Simulation summary

| Crystal | Space group | Method | Result |
|---|---|---|---|
| Ag$_{12}$GaAl$_{6}$ | R$\bar{3}$ | r²SCAN | L* (CIELAB colour) 88; a* 1; color parameter b* 3; C* 3 |
| Ni9Al2As | P4/mmm | r²SCAN + SOC | MAE/V 0.075 MJ/m³; magnetocrystalline energy 0.0077 meV per magnetic atom |
| BaSr$_{3}$Sn$_{2}$ | Pmc2$_{1}$ | r²SCAN | rigidity modulus 15.9 GPa; Young's modulus E 39.7 GPa; Poisson ratio (ν) 0.25; D$_{calc}$ 4.41 g cm⁻³; bulk modulus (K) 26.0 GPa; universal anisotropy index A^U 0.23 |
| Nb$_{5}$V | Cmmm | r²SCAN | density of states at the Fermi level 1.17 per eV per atom |
| Ho$_{5}$NiPb$_{3}$ | P6$_{3}$/mcm | r²SCAN | Ho 5d partial density of states at the Fermi level per eV per Ho atom 0.98; Ni 3d partial density of states at the Fermi level per eV per Ni atom 0.41; Pb 6s partial density of states at the Fermi level per eV per Pb atom 0.017; Pb 6p partial density of states at the Fermi level per eV per Pb atom 0.21 |
| TbUSe4 | C2/m | r²SCAN+rVV10 | hole effective mass at 5° from the c axis 0.54 m_0; hole eff. mass (b direction) 1.8 m_0; valence-band hole effective mass at an angle of 5° to the reciprocal axis a* 2.9 m_0 |
| PdGaSn$_{3}$ | C2/m | r²SCAN | R(450 nm) 73 %; R(550 nm) 74 %; R(633 nm) 73 %; R(650 nm) 73 % |
| LiAlPo$_{2}$ | I$\bar{4}$2d | r²SCAN+rVV10 | mean atomic volume 32.5 Å³ per atom |